Calculated properties

CaF2 (Fm-3m), Br on F's site; r2SCAN with HSE06 band edges (remark: a charge may not be stable; the host's gap may be too narrow; the carriers probably lie mostly on the host's atoms); charge-state transition level (-1/0) referenced to the VBM: 9.39 eV; charge-state transition level (-1/0) under the CBM: 0.06 eV
2H-AlN, Al-site Os, total spin moment of 1 μB in the +2 charge state and 0 μB in the +1 charge state; HSE06; charge-state transition level (+1/+2) referenced to the VBM: 1.36 eV; charge-state transition level (+1/+2) under the CBM: 4.23 eV